Q: What does HSE06 give for Mg₂HgZnSeTe₃ in Cm, no. 8 (remark: doubtful: it includes the strain energy of another functional's geometry)?
A: The mixing energy relative to Mg₃ZnSeTe₃ and Hg₃ZnSeTe₃ in the Cm structure is 16.26 meV atom⁻¹.